With PBEsol, we obtain for NdZn2Si2 (space group I4/mmm, #139) (at 8 GPa) a density of states N(E) averaged over approximately E_F ± 0.2 eV of 1.411 states/eV per atom, a spin polarization near E_F of 69.82 % and a maximum local spin moment of 3.067 μ_B.